Computed values

InMe3 adsorbed on hydroxylated wurtzite ZnO(0001), with 5.6 bridging OH per nm², coverage 0.92 per nm², reacted: split into InC2H6 (on O) and CH3 (on Zn), 1 In-C bond opened / RPBE-D3//r²SCAN+rVV10 (remark: not checked against measurements; the slab has an unscreened polarization field; other products may be lower) / ΔE_ads, reactive, from the gas phase (exothermic < 0) -2.34 eV
CO2 on NH-terminated TiN(111), with 1 ML NH in the next-layer N sites, coverage 1.08 per nm², reacted: CHNO2 (with NH from the surface, on Ti) / rev-vdW-DF2 (remark: not checked against measurements; an idealized termination; other products may be lower) / ΔE_ads, reactive, from the gas phase (exothermic < 0) -0.36 eV
GaMe3 adsorbed on bare C54-TiSi2(001), coverage 0.64 per nm², reacted: split into GaC2H6 (on Si and Ti) and CH3 (on Si and Ti), 1 Ga-C bond opened / optB88-vdW (remark: not checked against measurements; the thin slab distorts; the surface is metastable, as it has a lower form; other products may be lower) / ΔE_ads, reactive, from the gas phase (exothermic < 0) -2.16 eV
TaCl5 adsorbed on the amorphous InGaZnO4 surface carrying 6.9 OH per square nanometre, coverage 0.86 per nm², reacted: split into TaCl4 (on In and O) and Cl (on Ga), 1 Ta-Cl bond opened / HSE06-D3//r²SCAN+rVV10 (remark: not checked against measurements; one small patch, and a learned potential made the glass; the surface is metastable, as it has a lower form; other products may be lower) / ΔE_ads, reactive, from the gas phase (exothermic < 0) -3.37 eV
adsorbed H2Se on clean Pnma NiSi(010), with b the shortest cell edge, coverage 0.89 per nm², reacted: split into Se (on Ni and Si) and 2 × H (on Si), 2 Se-H bonds opened / RPBE (remark: not checked against measurements; the thin slab distorts; the surface is metastable, as it has a lower form; other products may be lower) / ΔE_ads, reactive, from the gas phase (exothermic < 0) -2.29 eV
hexafluorobutadiene adsorbed on Si0.5Ge0.5(100)-(2×1), with one H on each dimer atom, coverage 0.82 per nm², reacted: 1 of its C on 1 Ge, 1 of its C on 1 Si, inserted into a surface bond, and in the surface 1 Ge-Si bond opened / HSE06-D3//r²SCAN+rVV10 (remark: not checked against measurements; one random arrangement of the alloy; other products may be lower) / ΔE_ads, reactive, from the gas phase (exothermic < 0) -0.87 eV
adsorption structure of AlCl3 on dehydrated a-SiO2 bearing 1.4 free OH nm⁻² and strained, surface-exposed silicon atoms, coverage 0.69 per nm², reacted: split into AlCl2 (on O) and Cl (on Si), 1 Al-Cl bond opened / HSE06-D3//r²SCAN+rVV10 (remark: the same calculation in r2SCAN+rVV10 missed its lab check; one small patch, and a learned potential made the glass; counts from the monomer, though the vapour can be largely dimers; the surface is metastable, as it has a lower form; other products may be lower) / ΔE_ads, reactive, from the gas phase (exothermic < 0) -3.06 eV
HI on hydroxylated monoclinic ZrO2(-111) with 4.5 bridging OH per nm², coverage 0.75 per nm², reacted: split into I (on Zr) and H (on O), 1 I-H bond opened / ωB97M-V//r²SCAN+rVV10 (remark: not checked against measurements; other products may be lower) / ΔE_ads, reactive, from the gas phase (exothermic < 0) -1.92 eV
Ti(OMe)4 adsorbed on Si(100)-(2×1), with one Cl on each dimer atom, coverage 0.85 per nm², reacted: TiC4H12O4Cl (with Cl from the surface, on Si) / HSE06-D3//r²SCAN+rVV10 (remark: not checked against measurements; counts from the monomer, though the vapour can be largely dimers; other products may be lower) / ΔE_ads, reactive, from the gas phase (exothermic < 0) -0.81 eV
O3(ads) on bare β-phase Si3N4(0001), coverage 0.67 per nm², reacted: split into O (on Si) and O2 (on N and Si), 1 O-O bond opened / HSE06-D3//r²SCAN+rVV10 (remark: not checked against measurements; the surface is metastable, as it has a lower form; other products may be lower) / ΔE_ads, reactive, from the gas phase (exothermic < 0) -5.37 eV
BCl3 on an otherwise clean Ru(0001) surface, coverage 0.99 per nm², reacted: split into BCl2 (on Ru) and Cl (on Ru), 1 B-Cl bond opened / rev-vdW-DF2 (remark: the same calculation in r2SCAN+rVV10 missed its lab check; other products may be lower) / ΔE_ads, reactive, from the gas phase (exothermic < 0) -2.59 eV
B2H6 adsorbed on the clean MgO(100) surface, coverage 0.71 per nm², reacted: 1 of its B on 2 Mg and 1 O, rearranged, and in the adsorbate 1 B-H bond opened / r²SCAN+rVV10 (remark: not checked against measurements; other products may be lower) / ΔE_ads, reactive, from the gas phase (exothermic < 0) -1.25 eV